According to hybrid DFT (HSE06), GaSiO3 in P-31m has a theoretical band gap of 5.2 eV.
At the HSE06 with spin-orbit coupling level, Cu3SbTe4 in I-42m shows a theoretical band gap of 0.0 eV.
According to DFT (r2SCAN), LiSr2Cu2 in Cmmm has a theoretical band gap of 0.0 eV.
According to DFT (r2SCAN), Pr2Mn3CoSi4 in P-4m2 (remark: 4f levels left out) has a theoretical band gap of 0.0 eV.
At the hybrid DFT (HSE06) level, SrLi2SiSe4 in I-42m shows a theoretical band gap of 2.8 eV.
According to hybrid DFT (HSE06), In4CdSb4S in R3m has a theoretical band gap of 0.2 eV.
According to DFT (r2SCAN), GaSbO4 in I41md has a theoretical band gap of 1.6 eV.
At the hybrid DFT (HSE06) level, Al2SiTe in P-4m2 shows a theoretical band gap of 0.9 eV.
At the hybrid DFT (HSE06) level, AgAsSe in Pnma shows a theoretical band gap of 0.0 eV.
At the DFT (r2SCAN) level, YLa3O6 in Cm shows a theoretical band gap of 3.8 eV.
According to r2SCAN+U, KNi3P3O11 in P21/c has a theoretical band gap of 4.1 eV.
According to hybrid DFT (HSE06), CrVO4-type VPO4 in Cmcm has a theoretical band gap of 3.2 eV.
According to hybrid DFT (HSE06), Hf2ZrN4 in Pnma has a theoretical band gap of 2.0 eV.
According to hybrid DFT (HSE06), monocalcium aluminate (CaAl2O4) in P6322 has a theoretical band gap of 4.8 eV.
According to DFT (r2SCAN), Na2BH4F in R3m has a theoretical band gap of 5.3 eV.
According to HSE06+D3, lithium indium telluride (LiInTe2) in I-42d has a theoretical band gap of 2.5 eV. When LiInTe2 (I-42d) is measured, the band gap is 1.5 eV (tetragonal, direct).
According to HSE06 with spin-orbit coupling, Y2CaO4 in Pnma has a theoretical band gap of 5.3 eV.
At the hybrid DFT (HSE06) level, spinel ZnFe2O4 in Fd-3m shows a theoretical band gap of 3.3 eV. As measured, it has a band gap of 1.96 eV.
At the G0W0 with spin-orbit coupling level, As2Te2S in C2/m shows a theoretical band gap of 0.9 eV.
According to hybrid DFT (HSE06), SrB2S4 in P21/c has a theoretical band gap of 3.8 eV.
At the GW (G0W0@HSE06) level, PmTl3S3 in P21/m (remark: 4f levels left out) shows a theoretical band gap of 2.2 eV.
At the hybrid DFT (HSE06) level, WO3 in P4/nmm shows a theoretical band gap of 1.7 eV. Experimentally, WO3 (phase not stated) has a band gap of 2.6 eV (direct).
At the r2SCAN+U level, CaMoO3 in Pnma shows a theoretical band gap of 1.2 eV.
According to hybrid DFT (HSE06), AgHg2AlS4 in I-42m has a theoretical band gap of 1.6 eV.